Compound, System, Method, Remark, Result
amorphous HfO2 and amorphous SiO2 between TiN(001) electrodes with 1.7 more O per nm², O atom (bonded to 3 Hf at 1.95 to 2.21 Å; 3.3 Å from the defect's centre; 4.3 Å into the amorphous HfO2 from the electrode's outer plane) at Cl on O's site (2.4 Å into the amorphous HfO2 from the electrode's outer plane) in a stack, LAK ΔSCF on r²SCAN geometries, "atoms' shifts narrowly missed their lab check; one small model of the interface; the stack has a lower, rebuilt form; includes a wider rearrangement of the stack; the oxide's binding energies are probably too high", "core-level O 1s binding energy (from the Fermi level, calibrated to one measured line) 532.15 eV"
pristine (-111) facet of m-ZrO₂, "O atom (bonded to C, and to Zr of the surface) of intact adsorbed CF3COOH, coverage 0.75 per nm²", PBEsol ΔSCF on r²SCAN+rVV10 geometries, "its lab check passed, but had no case like this; at best metastable, as a reacted form is lower; a bond of the surface opens", "core-level O 1s binding energy (from the vacuum level of the adsorbate-free surface, calibrated to one measured line) 536.55 eV; core-level O 1s binding-energy shift (relative to the substrate's own line) 1.21 eV"
pristine (-111) facet of m-HfO₂, "surface O atom (bonded to 2 Hf, and to Zr of the adsorbate; level with the adsorbate-free surface's top heavy atom) beside the adsorbed product of the step Zr(NMe2)4 → Zr(NMe2)3* + NMe2*, coverage 0.76 per nm²", PBEsol ΔSCF on r²SCAN+rVV10 geometries, "its lab check passed, but had no case like this; the product may have lower forms", "core-level O 1s binding energy (from the vacuum level of the adsorbate-free surface, calibrated to one measured line) 535.50 eV; core-level O 1s binding-energy shift (relative to the substrate's own line) -0.15 eV"
AlN(10-10) with 1 ML of OH on Al and 1 ML of H on N (1 ML = one per top-layer atom of that element), "surface O atom (bonded to Al, and to Si of the adsorbate; level with the adsorbate-free surface's top heavy atom) beside the adsorbed product of the step O-H* + SiH3(NiPr2) → O-SiH3* + HNiPr2, coverage 1.08 per nm²", r²SCAN ΔSCF on r²SCAN+rVV10 geometries, "its lab check passed, but had no case like this; the surface is metastable, as it has a lower form; the product may have lower forms", "core-level O 1s binding energy (from the vacuum level of the adsorbate-free surface, calibrated to one measured line) 536.08 eV"
bare anatase TiO2(101), "O atom (bonded to C, and to Ti of the surface) of intact adsorbed EtCOOH, coverage 0.86 per nm²", r²SCAN ΔSCF on r²SCAN+rVV10 geometries, -, "core-level O 1s binding energy (from the vacuum level of the adsorbate-free surface, calibrated to one measured line) 537.87 eV; core-level O 1s binding-energy shift (relative to the substrate's own line) 2.28 eV; initial-state part of the O 1s shift (relative to the substrate's own line) 0.58 eV; final-state (screening) part of the O 1s shift (relative to the substrate's own line) 1.70 eV"
pristine (010) facet of β-phase Ga₂O₃, "O atom (bonded to H and C, and to Ga of the surface; donating an H bond to O) of intact adsorbed iPrOH, coverage 0.73 per nm²", r²SCAN ΔSCF on r²SCAN+rVV10 geometries, "its lab check passed, but had no case like this; the surface is metastable, as it has a lower form", "core-level O 1s binding energy (from the vacuum level of the adsorbate-free surface, calibrated to one measured line) 538.62 eV; core-level O 1s binding-energy shift (relative to the substrate's own line) 2.28 eV; initial-state part of the O 1s shift (relative to the substrate's own line) 1.47 eV; final-state (screening) part of the O 1s shift (relative to the substrate's own line) 0.81 eV"
α-cristobalite SiO₂(101) slab with single (Q3) silanols at a coverage of 4.9 nm⁻², "surface O atom (bonded to H and Si, and to Ga of the adsorbate; donating an H bond to O; 0.1 Å below the adsorbate-free surface's top heavy atom) beside the adsorbed product of the step O-GaEt2* + O3 → O-GaEt(OOOEt)* (earlier: GaEt3 binds at O-H and loses Et as C2H6), coverage 0.61 per nm²", HSE06 ΔSCF on r²SCAN+rVV10 geometries, "its lab check passed, but had no case like this; the product may have lower forms", "core-level O 1s binding energy (from the vacuum level of the adsorbate-free surface, calibrated to one measured line) 539.41 eV; core-level O 1s binding-energy shift (relative to the substrate's own line) 1.46 eV"
bare alpha-Al₂O₃ (0001), "surface O atom (bonded to W of the adsorbate; 4.6 Å above the adsorbate-free surface's top heavy atom) beside reacted WCl6 (split into Cl5OW (with O from the slab, on Al) and Cl (on Al)), coverage 0.73 per nm²", PBEsol ΔSCF on r²SCAN+rVV10 geometries, "its lab check passed, but had no case like this; other products may be lower; less sure, as electrons probably drifted into a level that the hole pulls down", "core-level O 1s binding energy (from the vacuum level of the adsorbate-free surface, calibrated to one measured line) 537.03 eV; core-level O 1s binding-energy shift (relative to the substrate's own line) 1.56 eV"
hydroxylated (0001) slab of wurtzite ZnO (bridging OH: 5.6 nm⁻²), "surface O atom (bonded to H and 2 Zn; accepting an H bond from O; 0.1 Å above the adsorbate-free surface's top heavy atom) beside reacted iPrOH (split into C3H7O (on Zn) and H (on O)), coverage 0.92 per nm²", HSE06 ΔSCF on r²SCAN+rVV10 geometries, the slab has an unscreened polarization field; the slab's own field lowers the top's lines by roughly 0.2 eV against the substrate's; other products may be lower, "core-level O 1s binding energy (from the vacuum level of the adsorbate-free surface, calibrated to one measured line) 534.62 eV; core-level O 1s binding-energy shift (relative to the substrate's own line) 1.50 eV"
amorphous InGaZnO4 with 6.9 OH per nm², "surface O atom (bonded to Zn and Ga, and to Ta of the adsorbate; 0.5 Å below the adsorbate-free surface's top heavy atom) beside the adsorbed product of the step O-H* + O-Ta(NMe2)4* → (O)2Ta(NMe2)3* + HNMe2 (earlier: Ta(NMe2)5 binds at O-H and loses NMe2 as HNMe2), coverage 0.86 per nm²", PBEsol ΔSCF on r²SCAN+rVV10 geometries, "its lab check passed, but had no case like this; one small patch, and a learned potential made the glass; the surface is metastable, as it has a lower form; the product may have lower forms", "core-level O 1s binding energy (from the vacuum level of the adsorbate-free surface, calibrated to one measured line) 535.74 eV; core-level O 1s binding-energy shift (relative to the substrate's own line) 1.09 eV"
"hydroxylated rutile SnO2(110), with 4.7 terminal OH and 4.7 bridging OH per nm²", "surface O atom (bonded to Sn, and to Si of the adsorbate; accepting an H bond from O; level with the adsorbate-free surface's top heavy atom) beside the adsorbed product of the step O-H* + Si2Cl6 → O-Si(SiCl3)Cl2* + HCl (SiCl3 = trichlorosilyl), coverage 0.78 per nm²", PBEsol ΔSCF on r²SCAN+rVV10 geometries, "its lab check passed, but had no case like this; the product may have lower forms", "core-level O 1s binding energy (from the vacuum level of the adsorbate-free surface, calibrated to one measured line) 536.24 eV; core-level O 1s binding-energy shift (relative to the substrate's own line) 0.30 eV"
orthorhombic Hf0.5Zr0.5O2 between TiN(111) electrodes with 5.6 more O per nm², O atom (bonded to 2 Hf at 1.99 to 2.21 Å and 2 Zr at 2.12 to 2.65 Å; 2.7 Å from the defect's centre; 4.0 Å into the orthorhombic Hf0.5Zr0.5O2 from the electrode's outer plane that the polarization points towards) at H on O's site (1.9 Å into the orthorhombic Hf0.5Zr0.5O2 from the electrode's outer plane that the polarization points towards) in a stack, r²SCAN ΔSCF, atoms' shifts narrowly missed their lab check; one small model of the interface; the oxide has a head-to-head domain wall; the oxide's binding energies are probably too high, "core-level O 1s binding energy (from the Fermi level, calibrated to one measured line) 531.27 eV"
adsorbate-free In₂O₃(111) in the bixbyite structure, "O atom (bonded to H and C, and to In of the surface; donating an H bond to O) of intact adsorbed iPrOH, coverage 0.56 per nm²", HSE06 ΔSCF on r²SCAN+rVV10 geometries, -, "core-level O 1s binding energy (from the vacuum level of the adsorbate-free surface, calibrated to one measured line) 537.90 eV; core-level O 1s binding-energy shift (relative to the substrate's own line) 3.00 eV"
bare (110)-oriented tantalum surface, "O atom (bonded to H and C, and to 2 Ta of the surface) of intact adsorbed acetic acid, coverage 0.81 per nm²", PBEsol ΔSCF on r²SCAN+rVV10 geometries, "at best metastable, as a reacted form is lower", "core-level O 1s binding energy (from the Fermi level, calibrated to one measured line) 534.21 eV"
amorphous Ta2O5 with 4.7 OH per nm², "surface O atom (bonded to 2 Ta, and to Mo of the adsorbate; 2.9 Å below the adsorbate-free surface's top heavy atom) beside intact adsorbed MoO2Cl2, coverage 0.79 per nm²", PBEsol ΔSCF on r²SCAN+rVV10 geometries, "its lab check passed, but had no case like this; one small patch, and a learned potential made the glass; the surface is metastable, as it has a lower form", "core-level O 1s binding energy (from the vacuum level of the adsorbate-free surface, calibrated to one measured line) 535.48 eV; core-level O 1s binding-energy shift (relative to the substrate's own line) 0.13 eV"
hydroxylated hexagonal La₂O₃(0001) with a surface OH concentration of 10.0 × 10¹⁴ cm⁻², "surface O atom (bonded to H and 2 La, and to Al of the adsorbate; donating an H bond to O; 0.2 Å above the adsorbate-free surface's top heavy atom) beside the adsorbed product of the step O-H* + AlEt3 → O-AlEt2* + C2H6, coverage 0.83 per nm²", HSE06 ΔSCF on r²SCAN+rVV10 geometries, "its lab check passed, but had no case like this; one of several forms of this termination; the surface is metastable, as it has a lower form; the product may have lower forms; a little less sure, as it converged slowly", "core-level O 1s binding energy (from the vacuum level of the adsorbate-free surface, calibrated to one measured line) 535.02 eV"